DFT results

crystal & functional & remark & Δ$_r$E for separately adsorbed species [eV] \\
\hline
CHCHC(O)CCHC* + O* → CCHC(O)CCHC* + OH* on Mo(110) & optB88-vdW//rev-vdW-DF2 & not checked against measurements & 0.93 \\
C–H bond scission in adsorbed ethylcyclopentadienyl to give cyclo[C(CH$_2$CH$_3$)CCHCHCH]* + H* on Ru(10-15) & rev-vdW-DF2 & not checked against measurements & -0.24 \\